Computed values

[r2SCAN] CuCoS4 (P2/m): bare plasma frequency ωpl = 3.76 eV, √⟨v_F²⟩ = 4.65 ×10⁵ m/s, figure of merit ρ0λ = 17.2 ×10⁻¹⁶ Ω m², lowest Drude plasma frequency = 3.29 eV, ωp,max = 4.21 eV, figure of merit ρλ along the optimal transport axis = 13.8 ×10⁻¹⁶ Ω m²
[r2SCAN] GdRh3B (Pm-3m): bare plasma frequency ωpl = 3.53 eV, √⟨v_F²⟩ = 3.99 ×10⁵ m/s, figure of merit ρ0λ = 18.4 ×10⁻¹⁶ Ω m², spin polarization of the current = 31 %